Calculated properties

[r²SCAN+rVV10] NbPd₆Zn (space group P4/mmm, no. 123), neutral V_Nb center, 32-atom cell, from the pure elements: defect formation energy = 3.82 eV
[DFT-r2SCAN] HfSeHBr, neutral V_Hf center in a sheet, 36-atom cell, from the pure elements: defect formation energy = 7.91 eV
[DFT-r2SCAN] La₂CuZn₄Al₃ (space group P-4m2, no. 115), neutral La_Zn center (site 3 of 3), 30-atom cell, from the pure elements: defect formation energy = 1.47 eV
[DFT-PBEsol] La₂Rh₃ZnP₄ (space group P-4m2, no. 115), neutral V_P center (site 2 of 3), 30-atom cell, from the pure elements: defect formation energy = 1.96 eV
[DFT-r2SCAN] MgCdZnSe₃ (space group Cm, no. 8), neutral Se_Mg center, 36-atom cell, from the pure elements: defect formation energy = 4.50 eV
[DFT-PBEsol] MgCu₂SbS₄ (space group I-42m, no. 121), neutral V_Mg center, 32-atom cell, from the pure elements: defect formation energy = 2.63 eV
[PET-OMat-S (machine-learned potential)] RhNiZn₂ (space group Fm-3m, no. 225), neutral V_Zn center, 32-atom cell, from the pure elements: defect formation energy = 2.39 eV
[DFT-HSE06] HfGe3Si2N8 (space group R3m), neutral N vacancy (next to 2 Ge, 1 Hf and 1 Si), 28-atom cell, from the pure elements (remark: doubtful: it includes the strain energy of another functional's geometry): defect formation energy = 3.14 eV
[vdW-DF-cx] Mg₂ZrRh (space group C2/m, no. 12), neutral V_Rh center, 32-atom cell, from the pure elements (remark: doubtful: it includes the strain energy of another functional's geometry): defect formation energy = 2.41 eV
[DFT-r2SCAN] Hf₃TaNi₂ (space group Fmm2, no. 42), neutral Ni_Hf center (next to 7 Hf, 4 Ni and 4 Ta), 36-atom cell, from the pure elements: defect formation energy = 0.20 eV
[SevenNet-0 (machine-learned potential)] Hf₄GaN₂ (space group P2₁/m, no. 11), neutral N_Ga center, 28-atom cell, from the pure elements: defect formation energy = -1.15 eV
[DFT-PBEsol] In₂B₂PAs₃ (space group Cm, no. 8), neutral As_B center (site 1 of 2), 32-atom cell, from the pure elements: defect formation energy = 0.00 eV
[optB88-vdW] AgBrCl, neutral V_Ag center in a sheet, 36-atom cell, from the pure elements (remark: doubtful: it includes the strain energy of another functional's geometry): defect formation energy = 1.79 eV
[MACE-MPA-0 (machine-learned potential)] RhNiCu₂Al₄ (space group Amm2, no. 38), neutral V_Al center (site 2 of 2), 32-atom cell, from the pure elements: defect formation energy = 1.61 eV
[r²SCAN+D3(BJ)-ATM] Ti₅Ge₃ (space group Fmmm, no. 69), neutral V_Ge center (10-fold site), 32-atom cell, Ti-rich: defect formation energy = 3.00 eV
[r²SCAN+rVV10] Hf₆FeNi (space group C2/m, no. 12), neutral V_Hf center (12-fold site), 32-atom cell, from the pure elements: defect formation energy = 2.96 eV
[DFT (LDA)] ZrTi2Sn2S10 (space group P3m1), neutral S vacancy (site 7 of 10), 45-atom cell, from the pure elements (remark: doubtful: it includes the strain energy of another functional's geometry): defect formation energy = 1.69 eV
[DFT-r2SCAN] RuIn₂BiO₈ (space group Cmmm, no. 65), neutral V_O center (next to 1 Bi, 1 In and 1 Ru), 24-atom cell, from the pure elements (remark: doubtful: the cells may be in different spin or electronic states, so their differences needn't come from the stated change): defect formation energy = 1.89 eV
[PET-OMat-S (machine-learned potential)] Sr₂Zn₄GaSn₃ (space group P-4m2, no. 115), neutral V_Zn center (site 3 of 3), 30-atom cell, from the pure elements: defect formation energy = 0.54 eV
[PET-OMAD-S (machine-learned potential)] ordered Hf₀.₃₇₅Zr₀.₅Ti₀.₁₂₅N (space group Cm, no. 8), neutral V_N center (site 8 of 8), 48-atom cell, from the pure elements: defect formation energy = 3.51 eV
[DFT (LDA)] Zr₁₀In₃Bi₃ (space group P-62m, no. 189), neutral Nᵢ center, 32-atom cell, from the pure elements (remark: doubtful: it includes the strain energy of another functional's geometry): defect formation energy = -4.61 eV
[DFT-HSE06] La₂Zn₂In (space group P4/mbm, no. 127), neutral V_In center, 30-atom cell, from the pure elements (remark: doubtful: it includes the strain energy of another functional's geometry): defect formation energy = 2.31 eV
[DFT-HSE06] Cu₆TaVTe₈ (space group P-4m2, no. 115), neutral Vac_Te center (next to 3 Cu and 1 Ta), 32-atom cell, from the pure elements (remark: doubtful: it includes the strain energy of another functional's geometry): defect formation energy = 3.57 eV
[MACE-MPA-0 (machine-learned potential)] Rh₆SnSb (space group Fm-3m, no. 225), neutral V_Sn center, 32-atom cell, from the pure elements: defect formation energy = 3.40 eV